Simulation summary

| Crystal | Space group | Theory | Average electron effective mass [m0] |
|---|---|---|---|
| tetragonal BaPb₃Br₄F₄ | P4mm | r²SCAN | 0.55 |
| C22H32N6O6 | P-1 | r2SCAN+rVV10 | 15.00 |
| monoclinic C₁₃H₉BrN₂O₂ | P2₁ | r2SCAN+rVV10 | 8.40 |
| monoclinic Y₄C₇ | P2₁/c | r²SCAN | 0.93 |
| monoclinic C₆H₆Cl₂KNO₃S | P2₁/c | r2SCAN+rVV10 | 3.50 |
| monoclinic GeSi | C2/m | r²SCAN | 0.27 |
| K3TeO4F | P-43m | r²SCAN | 0.80 |
| triclinic C₂₀H₃₆N₄O₁₀ | P1̄ | r2SCAN+rVV10 | 7.70 |
| triclinic VI₂·2H₂O | P1̄ | r2SCAN+U+rVV10 | 2.20 |
| triclinic NbSe₂Br₂ | P1̄ | r2SCAN+rVV10 | 1.30 |
| triclinic C₁₂H₂₆N₂O₁₀ | P1̄ | r2SCAN+rVV10 | 6.90 |
| orthorhombic CuF₂ (cupric fluoride) | Cmmm | r²SCAN | 2.00 |
| monoclinic RbLi₃Te₂ | C2/m | r2SCAN+rVV10 | 1.60 |
| monoclinic CsNb(PO₄)₂ | C2/m | r²SCAN | 1.70 |
| monoclinic In₂MoO₄(TeO₃)₂ | P2₁/c | r2SCAN+rVV10 | 1.50 |
| rhombohedral PbCd(BO₃)₂ | R3̄ | r²SCAN | 0.54 |
| monoclinic YScI₆ | C2 | r2SCAN+rVV10 | 1.80 |
| Na2ErPuO6 | R-3 | r²SCAN | 7.60 |
| NbPCl10 | P-1 | r2SCAN+rVV10 | 3.60 |
| orthorhombic BaSr₄S₅ | Immm | r2SCAN+rVV10 | 0.45 |
| monoclinic K₃TlPu₂Se₆ | C2/m | r2SCAN+rVV10 | 11.00 |
| C5HBrClN3S | P21/c | r2SCAN+rVV10 | 7.10 |
| triclinic C₁₄H₁₁ClN₂OS | P1̄ | r2SCAN+rVV10 | 4.90 |
| tetragonal Cs₃SrCu₂(SCN)₇ | I4̄2m | r²SCAN | 3.10 |